{"compound": "rhombohedral CuAlO₂ (011̄2)/cubic CuBr (110) junction", "method": "r2SCAN+rVV10", "work of separation [J/m²]": 0.307, "shortest distance across [Å]": 1.99, "interface dipole [eV]": -0.654}
{"compound": "cubic MgS (100)/rhombohedral NaInS₂ (101̄4) junction", "method": "r2SCAN+rVV10", "work of separation [J/m²]": 0.317, "shortest distance across [Å]": 2.83, "interface dipole [eV]": 0.283}
{"compound": "tetragonal Pb₂ZrTiO₆ (110) [perovskite (100)]/orthorhombic Ba₂ZnAs₂ (110) junction", "method": "r2SCAN+rVV10", "work of separation [J/m²]": 0.872, "shortest distance across [Å]": 2.67, "interface dipole [eV]": 0.507}
{"compound": "cubic Fe₄N (110)/rhombohedral LaAlO₃ (101̄4) junction, lattice match 2", "method": "r2SCAN+rVV10", "remark": "this method failed a lab check: work of separation", "work of separation [J/m²]": 2.23}
{"compound": "rutile-type RuO₂ (110)/orthorhombic TiSi (001) junction", "method": "r2SCAN+rVV10", "work of separation [J/m²]": 3.35, "shortest distance across [Å]": 1.68, "contact potential [eV]": 1.60}
{"compound": "cubic Ir (111)/tetragonal Ta₂Se (001) junction", "method": "r2SCAN+rVV10", "work of separation [J/m²]": 1.41, "shortest distance across [Å]": 2.47, "contact potential [eV]": 1.89}
{"compound": "B1 MgO (100)/tetragonal Ba₃In₂O₆ (001) junction", "method": "r2SCAN+rVV10", "work of separation [J/m²]": 0.814, "shortest distance across [Å]": 2.12, "interface dipole [eV]": 1.37}
{"compound": "tetragonal SnO (001)/trigonal Si₃N₄ (101̄0) junction", "method": "r2SCAN+rVV10", "work of separation [J/m²]": 0.946, "shortest distance across [Å]": 2.08, "interface dipole [eV]": -0.498}